First-principles data

Formula	Space group	Method	Remark	Result
L12 TiPt3	Pm-3m	r2SCAN+rVV10	doubtful	N(E) within ~0.2 eV of E_F 0.346 states/eV per atom
NaBiO2	P63/mmc	HSE06@PBE	-	theoretical band gap 1.2 eV